First-principles data

We ran r²SCAN+rVV10 on KTiTe in P4/nmm and found that its formation energy from the elements is -0.69 eV/atom.
We ran r²SCAN on Mg3Mn3Fe10As8 in P4mm and found that its formation energy from the elements is -0.26 eV/atom.
We ran r²SCAN+U on Cr2O2F3 in C2/c and found that its formation energy from the elements is -2.60 eV/atom.
When Ba2ScBi6 in Fm-3m is calculated with r²SCAN+rVV10, the formation energy from the elements is -0.52 eV/atom.
We ran r²SCAN on InPaF6 in R-3m and found that its formation energy from the elements is -3.45 eV/atom.
When Nb2AlC MAX phase in P63/mmc is calculated with PBE, the formation energy from the elements is -0.54 eV/atom.
When Hf7W2C8 in P-3m1 (treated as non-magnetic) is calculated with r²SCAN, the formation energy from the elements is -0.87 eV/atom.
We ran r²SCAN+rVV10 on LaPdSbO6 in P312 and found that its formation energy from the elements is -1.96 eV/atom.